According to r2SCAN meta-GGA, Tl2Cu2TiS4 in P42/mcm has a Bader partial charge averaged over Tl sites of 0.65 e, a Bader partial charge averaged over Cu sites of 0.48 e, a Bader partial charge averaged over Ti sites of 1.69 e and a Bader partial charge averaged over S sites of -0.99 e. At the r2SCAN meta-GGA level, W₂NiP₃ in C2/m shows a bulk modulus B of 216 GPa. According to r2SCAN+rVV10, C₁₈H₁₉N in C2 has an elastic constant C44 of 2.9 GPa, an elastic constant C55 of 2.0 GPa, an elastic constant C66 of 5.5 GPa, an elastic constant C15 of 0.0 GPa, an elastic constant C25 of 0.0 GPa and an elastic constant C35 of -0.6 GPa. According to r2SCAN meta-GGA, Mg₄Pd₃Ag in R3̄m has a V/N of 16 Å^3/atom.